Computed values

O(2×2)/Ru(0001) surface with hcp-site O at 1/4 ML coverage, surface Ru atom (bonded to H and 9 Ru; 1.2 Å below the adsorbate-free surface's top heavy atom; one of 2 alike) beside intact adsorbed Hf(MeCp)2Me(OMe), coverage 0.57 per nm² by RPBE ΔSCF on r²SCAN+rVV10 geometries (remark: its lab check passed, but had no case like this; at best metastable, as a reacted form is lower) -> EB(Ru 3d5/2) (EF = 0, calibrated to one experimental line) 279.54 eV, Ru 3d5/2 CLS relative to the substrate component -0.45 eV